zinc-blende ZnS (F-43m, cubic), Pb dopant on a Zn site by r2SCAN with HSE06 band edges (remark: a further charge may be stable) → highest stable charge 2 e, lowest stable charge 0.00 e
Si-doped Σ9 (221)[1-10] symmetric tilt grain boundary in bcc W, 0.90 nm² per solute atom by r2SCAN (remark: this method missed its lab check) → segregation energy from a substitutional site in bulk W (negative if bound) (most stable site) -2.10 eV
P substituting for Cu at the metastable form of the coincidence interface of Al-terminated θ-CuAl2(001) with Ta-terminated WC-type TaN(0001), substituting for Cu 2.9 Å from the interface plane, one solute atom per 1.08 nm², matched at 3:15 surface cells, rotated by 15°, TaN strained by 0.1% and -3.7% by r2SCAN (remark: not checked against measurements; an idealized interface, with no sites tried inside the TaN; the clean interface may be only metastable) → segregation energy from a substitutional site in bulk CuAl2 (negative if bound) -0.50 eV
NH<sub>2</sub>/NH-terminated β-Si<sub>3</sub>N<sub>4</sub>(0001) (6.0 and 6.0 nm⁻², respectively), reaction N-SiH2Me* + NH3 → N-SiHMe(NH2)* + H2 (co-reactant's ligand exchange; following N-H* + SiH3Me → N-SiH2Me* + H2; the grafted Si is bonded to one NH of the surface), 1.50 nm² supercell by HSE06-D3(BJ)//r2SCAN+rVV10 with a ωB97M-V cluster correction (remark: not checked against measurements) → adsorption energy before reaction (negative if bound) -0.29 eV, reaction energy (from the separated reactants to the separated products) -0.43 eV, reaction energy (from the separated reactants to the adsorbed products, before desorption) -0.50 eV, desorption energy of the gaseous product 0.06 eV
(101) surface of α-cristobalite SiO<sub>2</sub> at a coverage of 4.9 NH<sub>2</sub> nm⁻², reaction N-H* + WF6 → N-WF5* + HF (first ligand exchange), 1.63 nm² supercell by r2SCAN+rVV10 (remark: the surface is metastable, as it has a lower form) → length of the new W-N bond in the product 1.91 Å
a-InGaZnO (In:Ga:Zn = 3:2:1), Zn atom (neighbours O at 1.97, 2.04, 2.09 and 2.25 Å; H at 1.73 Å; nearest metal Zn at 3.16 Å; 1.73 Å from the defect) at interstitial H (charge -1; as H on metal; nearest metals Zn at 1.7 Å, In at 2.0 Å, Ga at 3.0 Å, In at 3.3 Å and Zn at 3.4 Å) by LAK ΔSCF on r2SCAN geometries (remark: not checked against measurements; a learned potential made the glass; usually not the lowest form at this charge; includes a lasting rearrangement of the glass; without the cell's charged background, about 0.2 eV higher per unit of positive charge) → core-level Zn 2p binding-energy shift (relative to its element's mean in the defect-free film) -0.21 eV
the aqueous oxidation of the Si-H bond of SiH(NH2)2-H (a cluster model of hydrogen-rich nitride or polysilazane) by HO2⁻, 3 further explicit waters, etchant at 1 mol/L, multistep oxidation by LC-ωPBE-D3(BJ)/SMD//B3LYP-D4 (remark: this method missed its lab check) → Gibbs energy of the reactant complex relative to the separated reactants (25 °C) 16.3 kJ/mol, Gibbs energy of the first transition state relative to the separated reactants (Si-O forms and H transfer, 25 °C) 39.1 kJ/mol, Gibbs energy of the first intermediate relative to the separated reactants (adduct, 25 °C) 23.3 kJ/mol, Gibbs energy of the second transition state relative to the separated reactants (H transfer, 25 °C) 27.0 kJ/mol, Gibbs energy of the second intermediate relative to the separated reactants (adduct, 25 °C) -4.7 kJ/mol, Gibbs energy of the third transition state relative to the separated reactants (Si-O forms and 2 H transfers, 25 °C) 59.5 kJ/mol
Si vacancy near the Al<sub>2</sub>O<sub>3</sub>/Si(001) interface, 4.6 Å into the Si from interface 1, upper (001) face of Si against Al<sub>2</sub>O<sub>3</sub>, site bonded to 4 Si, E<sub>F</sub> at the Si VBM, vs. Si by r2SCAN (remark: one site in one model; the defect moves or rebonds away from this site; a nearby site is lower; a lower state of another sort isn't counted; not checked against measurements) → formation energy (charge -2) 4.34 eV
Rh(hfac)(CO)<sub>2</sub>* → Rh(CF<sub>3</sub>C(O)CC(CF<sub>3</sub>)O)(CO)<sub>2</sub>* + H* on Rh(211) with 5.6 O atoms nm⁻² preadsorbed, 1.78 nm² cell, hfac: hexafluoroacetylacetonate by rev-vdW-DF2 (remark: this method missed its lab check on clean surfaces' barriers; it binds differently on the clean surface) → energy of the transition state less that on the clean surface, both relative to the gas 1.94 eV
inward transport of carbon atoms at the (111)-oriented molybdenum surface, 1.9 × 10¹⁴ C atoms/cm², from the preferred adsorption site to the preferred site up to 2.15 Å below the surface by RPBE + harmonic transition-state theory on rescaled rev-vdW-DF2 geometries and vibrations (remark: the same calculation in rev-vdW-DF2 missed its lab check) → log10 of the rate constant in s⁻¹ (200 °C) -12.3, log10 of the rate constant in s⁻¹ (300 °C) -7.9, log10 of the rate constant in s⁻¹ (400 °C) -4.8
oxygen vacancy with incorporated nitrogen near the interface between amorphous HfO<sub>2</sub> and the amorphous SiO<sub>2</sub> beneath it, depth in a-HfO<sub>2</sub> = 5.5 Å, relative to interface 1 by HSE06 (remark: one site in one model) → net spin moment (charge state +1) 0.00 μB, length of the N atom's shortest bond, to O (charge state +1) 1.521 Å, intrinsic atomic orbital (IAO) charge of the N atom (charge state +1) -0.55 e
otherwise clean Ge(001)-2×1 with in-plane strain ε∥ = −1.5%, reaction SiH2Cl* → SiHCl* + H* (decomposition of an adsorbed fragment; the group's H moves to a surface Ge atom that is three or more bonds from its site, and its Si atom bonds to a surface Ge atom that is two bonds from its site) at the two atoms of one dimer (Ge-SiH2Cl and Ge-Cl), 2.48 nm² surface cell by RPBE//r2SCAN+rVV10 (remark: not checked against measurements; a state with two lone dangling bonds may have a lower, spin-polarized form; other bonds change too; the reference surface relaxed to a lower form; the surface rearranged as it relaxed) → reaction energy 0.64 eV
Be-doped GaAlAs<sub>2</sub> (P-4m2, 1.4×10²¹ cm⁻³, 12.5% of Ga sites substituted), atomically ordered alloy, neutral dopants on a regular lattice, r2SCAN cell of the dopant-free crystal, SOC off by TASK on r2SCAN geometries (remark: the same calculation in HSE06 missed its lab check) → optical effective mass (undoped host with as many holes in rigid bands) 0.503 m_e, unscreened plasma energy (undoped host with as many holes in rigid bands) 1.94 eV
a-InGaZnO (In:Ga:Zn = 1:4:1), O atom (bonded to 3 Ga and 1 Zn; 3.49 Å from the defect) at an O vacancy holding two H (charge 0; as two H on metals; the missing O was bonded to 1 In, 1 Ga and 2 Zn; nearest metals Zn at 1.9 Å, Zn at 2.0 Å, In at 2.2 Å, Ga at 2.3 Å and Ga at 3.6 Å) by LAK on r2SCAN geometries (remark: such values missed their lab check; a learned potential made the glass; includes a lasting rearrangement of the glass) → quadrupole coupling C_Q of ¹⁷O -2.82 MHz
Ge vacancy near the SiO<sub>2</sub>/Si<sub>0.75</sub>Ge<sub>0.25</sub>(110) interface (Si<sub>0.75</sub>Ge<sub>0.25</sub> strained to Si), 8.7 Å from interface 1 on the Si<sub>0.75</sub>Ge<sub>0.25</sub> side, at a site with 2 Ge and 2 Si nearest neighbours by r2SCAN (remark: one site in one model; shallow levels aren't counted) → stable charge with the Fermi level at the VBM of Si0.75Ge0.25 0.00 e, stable charge with the Fermi level at the CBM of Si0.75Ge0.25 -1 e
aqueous Si-O bond rupture in the Si(OH)<sub>3</sub>-OSi(NH<sub>2</sub>)<sub>3</sub> cluster model of Si oxynitride with HF as the etching species, 3 added explicit waters, c(etchant) = 1 mol/L, along the associative path by ωB97M-V/C-PCM//B3LYP-D4 (remark: this method missed its lab check) → Gibbs energy of the reactant complex relative to the separated reactants (25 °C) -13.6 kJ/mol, Gibbs energy of the first transition state relative to the separated reactants (Si-F forms, 25 °C) 19.1 kJ/mol, Gibbs energy of the intermediate relative to the separated reactants (adduct, 25 °C) -8.6 kJ/mol, Gibbs energy of the second transition state relative to the separated reactants (Si-O breaks, 25 °C) 29.0 kJ/mol, Gibbs energy of the product complex relative to the separated reactants (25 °C) 10.3 kJ/mol